Formula  Space group  Case  Theory  Remark  Formation energy [eV]
In3Ga3SeTe5  #8  neutral Ga antisite on the In site (site 1 of 3), 36-atom simulation cell, with respect to the elemental phases  r²SCAN+D3(BJ)  -  0.07
Sc6BiO12  R-3  neutral Ar interstitial, 38-atom cell, from the pure elements  DFT (PBEsol)  doubtful: a reported test of magnetic order or of stability may not show what is said of it  3.08
LaRuIrP2  P4/nmm  neutral H interstitial, 30-atom cell, from the pure elements  hybrid DFT (HSE06)  doubtful: it includes the strain energy of another functional's geometry  0.47
Mg9LaY2  #12  neutral Mg antisite on the Y site, 36-atom simulation cell, with respect to the elemental phases  OFR2  doubtful: it includes the strain energy of another functional's geometry  0.50
Y2Rh3Si  R-3m  neutral B interstitial, 24-atom cell, from the pure elements  SCAN+rVV10  doubtful: it includes the strain energy of another functional's geometry  1.25
Al2S3  #109  neutral Al vacancy, 40-site supercell, μ_S at the S-rich limit  r²SCAN+D3(BJ)-ATM  -  1.96
Ti2TaRuAl4  Pmm2  neutral Al vacancy (site 2 of 4), 32-atom cell, from the pure elements  DFT (r2SCAN)  -  2.91
Mg5Zn2In  Fmmm  neutral Mg vacancy (4-fold site), 32-atom cell, from the pure elements  hybrid DFT (HSE06)  doubtful: it includes the strain energy of another functional's geometry  0.88
In2GaP2As  #8  neutral In vacancy (site 1 of 4), 36-atom simulation cell, with respect to the elemental phases  DFT (PBEsol)  doubtful: it relaxed to a cell whose proportions differ from the given one's by over 8%  4.04
ordered In0.6Ga0.4N  #44  neutral In vacancy (site 1 of 2), 30-atom simulation cell, with respect to the elemental phases  DFT (r2SCAN)  -  6.10
MgSc2SnN4  #25  neutral N vacancy (next to 2 Mg, 2 Sc and 1 Sn), 32-atom simulation cell, with respect to the elemental phases  r²SCAN+D3(BJ)-ATM  -  2.43
Pd5BiAs  #123  neutral Bi antisite on the As site, 28-atom simulation cell, with respect to the elemental phases  DFT (LDA)  -  1.57
Ta4W3Mo4  #12  neutral Ta antisite on the Mo site (next to 3 Mo, 2 Ta and 3 W), 44-atom simulation cell, with respect to the elemental phases  r²SCAN+D3(BJ)-ATM  -  -0.10
Ge2PtS2Te2  -  neutral Ge vacancy in a sheet, 35-atom simulation cell, with respect to the elemental phases  DFT (PBEsol)  -  2.57
Ca2RhPt3Sn4  P-4m2  neutral Pt vacancy (4-fold site), 30-atom cell, from the pure elements  DFT (PBEsol)  -  1.21
InSeS  #14  neutral O in an interstitial position, 24-atom simulation cell, with respect to the elemental phases  DFT (PBEsol)  -  -0.77
Ba2TaS2Se2  #139  neutral S antisite on the Se site, 35-atom simulation cell, with respect to the elemental phases  PET-OMat-S (machine-learned potential)  -  -0.12
VTaO4  #13  neutral vanadium vacancy, 24-atom simulation cell, with respect to the elemental phases  optB88-vdW  doubtful: it includes the strain energy of another functional's geometry  3.81
Ag2FeGeSe4  #31  neutral Se vacancy (site 3 of 3), 32-atom simulation cell, with respect to the elemental phases  DFT (PBEsol)  -  2.18
Au3Ag7Sn  #156  neutral Au antisite on the Ag site (next to 7 Ag, 2 Au and 2 Sn), 33-atom simulation cell, with respect to the elemental phases  DFT (r2SCAN)  -  -0.17
MgCdZnS3  #8  neutral H in an interstitial position, 36-atom simulation cell, with respect to the elemental phases  r²SCAN+D3(BJ)-ATM  doubtful: it includes the strain energy of another functional's geometry  2.19
TiVO3  R3c  neutral O vacancy, 40-atom cell, from the pure elements  GAM  doubtful: it includes the strain energy of another functional's geometry  4.95
Mg4Sn3  Immm  neutral Sn vacancy (next to 9 Mg and 3 Sn), 35-atom cell, Mg-rich  TM  doubtful: it includes the strain energy of another functional's geometry  0.89
Si2CGe  #8  neutral Ge antisite on the Si site (site 8 of 8), 48-atom simulation cell, with respect to the elemental phases  DFT (LDA)  doubtful: it includes the strain energy of another functional's geometry  0.30
Zr3Au2Al  #141  neutral Zr antisite on the Al site, 48-atom simulation cell, with respect to the elemental phases  hybrid DFT (HSE06)  doubtful: it includes the strain energy of another functional's geometry  1.68
Ge4Si3  Cm  neutral Li interstitial, 42-atom cell, Ge-rich  PET-OMAD-S (machine-learned potential)  -  -0.07
ZrCuAl  P-6m2  neutral Zr vacancy (site 2 of 2), 36-atom cell, from the pure elements  DFT (LDA)  doubtful: it includes the strain energy of another functional's geometry  3.48
CoAl3  #194  neutral Al antisite on the Co site, 32-site supercell, μ_Al at the Al-rich limit  DFT (r2SCAN)  -  2.48
Ca2AgTeO6  #1  neutral Ag interstitial, 30-atom simulation cell, with respect to the elemental phases  hybrid DFT (HSE06)  doubtful: it includes the strain energy of another functional's geometry  0.38
Hg5ZnSeTe5  #1  neutral Zn antisite on the Hg site (site 3 of 5), 36-atom simulation cell, with respect to the elemental phases  PET-OMat-S (machine-learned potential)  -  -0.59
zinc blende ZnPo  -  neutral Po vacancy, 32-site supercell, μ_Po at the Po-rich limit  AM05  doubtful: it includes the strain energy of another functional's geometry  2.62
Hg3ZnSe4  I-42m  neutral Se vacancy, 32-atom cell, from the pure elements  PET-MAD-S 1.6+D3(BJ) (machine-learned potential)  -  1.83